[DFT-r2SCAN] MnB4O5N2 in Imm2: modulus of elasticity in shear = 201 GPa, modulus of elasticity in tension = 488 GPa
[DFT-r2SCAN] La2PtSi3 in Fddd: ρ_calc = 6.99 g/cc, signed distance to the hull of all other phases (positive above) = -72 meV per atom, E_coh = 5.69 eV atom⁻¹, DOS at EF = 0.57 per eV per atom